Calculated properties

Q: What does r2SCAN+rVV10 give for hexagonal ordered Ba1.5Sr1.5BiN (P6_3/mmc)?
A: The bulk elastic modulus is 39 GPa.

Q: What does r2SCAN give for L10 VPt?
A: The bulk elastic modulus is 223 GPa.

Q: What does r2SCAN give for hexagonal Ti2RhGa3 (P6_3/mmc)?
A: The bulk elastic modulus is 135 GPa.

Task: estimate the r2SCAN result for tetragonal Sc2NiPd (P4/mmm).
Answer: bulk elastic modulus 119 GPa

Q: What does r2SCAN give for orthorhombic Ca4Au3In (Pmmm)?
A: The bulk elastic modulus is 51 GPa.

Task: estimate the r2SCAN result for Sr2MgSn (Fm-3m).
Answer: bulk elastic modulus 28 GPa

Task: estimate the r2SCAN result for monoclinic copper silver selenide (C2/m).
Answer: bulk elastic modulus 32 GPa

Task: estimate the r2SCAN result for rhombohedral BaMg4Ag2Zn (R-3m).
Answer: bulk elastic modulus 37 GPa